DFT results

HSE06 ΔSCF on r2SCAN+rVV10 geometries predicts that a C atom (bonded to 3 H and Al; one of 2 alike) of intact adsorbed AlMe2Cl on amorphous SiO2 with 4.1 OH per nm² (coverage 0.69 per nm²) (remark: not checked against measurements; one small patch, and a learned potential made the glass; the surface is metastable, as it has a lower form) has a core-level C 1s binding-energy shift (relative to C bonded to 3 H and Al in gaseous AlMe2Cl) of -1.40 eV.